DFT results

crystal & case & functional & remark & result \\
\hline
amorphous In-Ga-Zn oxide (In:Ga:Zn = 2:2:1) & Ga atom (bonded to 4 O; 3.45 Å from the defect) at interstitial H (charge -1; as a hydroxyl; nearest metals In at 2.6 Å, In at 2.6 Å, In at 2.8 Å, Zn at 3.1 Å and In at 3.2 Å) & DFT (r2SCAN) & not checked against measurements; a learned potential made the glass; metals trap two of the electrons, and in HSE06 such forms are almost never as stable as charge +1; includes a lasting rearrangement of the glass; without the cell's charged background, about 0.2 eV higher per unit of positive charge; with the core hole its sign may differ & Ga 1s BE shift (initial state only) vs. mean Ga BE of the defect-free film -0.17 eV; Ga 1s binding energy shift without final-state effects, relative to the same atom in the absence of the defect -0.14 eV \\
gas-phase ion-pair formation e⁻ + SiH2(SMe2) → SiH(SMe2)⁺ + H⁻ + e⁻ & - & r²SCAN-D4//ωB97X-D3(BJ) & not checked against measurements & thermochemical threshold Eth(0 K) 8.91 eV \\